* MgCdSe2O8 [C2/m, #12]: DFT-PBE MgSeO4–CdSeO4 mixing energy (Cmcm endmembers as reference) -3.775 meV atom⁻¹, harmonic average of the effective mass of holes over crystal directions 1.868 m0